According to PBEsol+D3(BJ), neutral antisite In on the As sublattice (site 3 of 5) in ordered In₀.₈₇₅Al₀.₁₂₅As₀.₆₂₅Sb₀.₃₇₅ [Pm] (32 atoms per supercell, pure elements as reference) (remark: doubtful: it includes the strain energy of another functional's geometry) has a defect formation energy of 1.78 eV.

At the optB88-vdW level, a neutral Mg monovacancy (site 2 of 3) in SrMg₆Al₂ intermetallic [P4/mmm] (72 atoms per supercell, pure elements as reference) (remark: doubtful: it includes the strain energy of another functional's geometry) shows a defect formation energy of 0.68 eV.

At the DFT-r2SCAN level, a neutral Zn monovacancy (site 2 of 4) in YSc₃Zn₈ intermetallic [P3m1] (36 atoms per supercell, pure elements as reference) shows a defect formation energy of 1.87 eV.

At the MACE-MPA-0 (machine-learned potential) level, a neutral Ni monovacancy (13-fold site) in platinum nickel silicide PtNi₃Si₂ [P4mm] (24 atoms per supercell, pure elements as reference) shows a defect formation energy of 1.06 eV.

According to SevenNet-0+D3(BJ) (machine-learned potential), a neutral native Sn interstitial in S₃SeSnZr [Pmn2₁] (24 atoms per supercell, pure elements as reference) (remark: doubtful: the cells may differ in a second way, such as a distortion that only some of them made, so their differences needn't come from the stated change) has a defect formation energy of 0.20 eV.

At the WC level, neutral antisite Si on the Ga sublattice (4-fold site) in barium gallium silicide BaGa₃Si [I4mm] (45 atoms per supercell, pure elements as reference) (remark: doubtful: it includes the strain energy of another functional's geometry) shows a defect formation energy of 0.54 eV.

According to optPBE-vdW, a neutral At vacancy in a sheet of LaOAt (24-atom cell, from the pure elements) (remark: doubtful: it includes the strain energy of another functional's geometry) has a defect formation energy of 3.27 eV.

According to DFT-HSE06, a neutral Au monovacancy in gold tin antimonide AuSn₂Sb [R3m] (28 atoms per supercell, pure elements as reference) (remark: doubtful: it includes the strain energy of another functional's geometry) has a defect formation energy of 0.47 eV.

At the PET-OMat-S (machine-learned potential) level, a neutral Co monovacancy (16-fold site) in NbCo₅ intermetallic [F4̄3m] (Nb-rich case, periodic cell with 24 atoms) shows a defect formation energy of 1.78 eV.

At the rMS-RPBEl level, neutral antisite Rh on the Hf sublattice in HfRh₂Co intermetallic [P4/mmm] (32 atoms per supercell, pure elements as reference) (remark: doubtful: it includes the strain energy of another functional's geometry) shows a defect formation energy of 4.07 eV.

According to DFT-PBEsol, a neutral Ni vacancy (site 1 of 2) in RhFeNi2O6 [R3] (40-atom cell, from the pure elements) (remark: doubtful) has a defect formation energy of 1.07 eV.

According to DFT (LDA), neutral antisite W on the Se sublattice (next to 2 Mo and 1 W) in ordered W₀.₂₅Mo₀.₇₅SeTe [Pmm2] (24 atoms per supercell, pure elements as reference) (remark: doubtful: it includes the strain energy of another functional's geometry) has a defect formation energy of 5.55 eV.

According to PET-OMat-S (machine-learned potential), a neutral Ga monovacancy (site 7 of 7) in ordered Ga₀.₈₇₅Al₀.₁₂₅As₀.₂₅Sb₀.₇₅ [Pm] (32 atoms per supercell, pure elements as reference) has a defect formation energy of 2.07 eV.

According to DFT-HSE06, a neutral Si-on-Cu antisite (next to 2 Cu and 1 Si) in Ca3Cu4Si2 [C2/m] (27-atom cell, from the pure elements) (remark: doubtful: it includes the strain energy of another functional's geometry) has a defect formation energy of -0.82 eV.

At the DFT-PBEsol level, a neutral La monovacancy (13-fold site) in C₂La₃N₃Rh₂ [I4/mmm] (50 atoms per supercell, pure elements as reference) shows a defect formation energy of 3.64 eV.

At the DFT-PBEsol level, a neutral Y monovacancy (site 1 of 5) in La₃Y₁₂Sc intermetallic [P4/mmm] (32 atoms per supercell, pure elements as reference) shows a defect formation energy of 1.80 eV.

At the PET-OMAD-S (machine-learned potential) level, a neutral P monovacancy in zirconium lead phosphide Zr₅Pb₃P [P6₃/mcm] (36 atoms per supercell, pure elements as reference) shows a defect formation energy of 2.72 eV.

According to DFT-r2SCAN, a neutral Al monovacancy (site 2 of 2) in ordered Sc₀.₆₂₅Al₀.₃₇₅N [P4mm] (32 atoms per supercell, pure elements as reference) has a defect formation energy of 7.74 eV.

At the DFT-r2SCAN level, a neutral native Sn interstitial in CsKZnSn intermetallic [P2₁/m] (32 atoms per supercell, pure elements as reference) shows a defect formation energy of 1.07 eV.

At the DFT-r2SCAN level, neutral B in an interstitial position in hafnium vanadium phosphide HfV₂P [Cmcm] (24 atoms per supercell, pure elements as reference) shows a defect formation energy of -0.21 eV.

According to PET-MAD-S 1.6 (machine-learned potential), neutral H in an interstitial position in As₂C₂Hf₃V [P3m1] (32 atoms per supercell, pure elements as reference) has a defect formation energy of 0.70 eV.

According to DFT-PBEsol, a neutral Ge vacancy (site 2 of 2) in Zr2Ge [P31m] (27-atom cell, Ge-rich) has a defect formation energy of 3.97 eV.

At the DFT-r2SCAN level, neutral antisite Sb on the As sublattice (site 4 of 5) in ordered AlP₀.₁₂₅As₀.₆₂₅Sb₀.₂₅ [Pm] (48 atoms per supercell, pure elements as reference) shows a defect formation energy of 0.85 eV.

At the DFT-r2SCAN level, a neutral Cu-on-Rh antisite (next to 4 Al and 4 Cu) in Rh5CuAl4 [P4/mmm] (40-atom cell, from the pure elements) shows a defect formation energy of 0.60 eV.